First-principles data

Task: estimate the rev-vdW-DF2 result for O(ads) on Ru(0001) predosed with O to 10.1 atoms per nm² (supercell area of 1.59 nm²) (remark: this method missed its lab check on clean surfaces; the clean surface's cell may differ in width).
Answer: change in adsorption energy from the clean surface (positive if weaker) 0.79 eV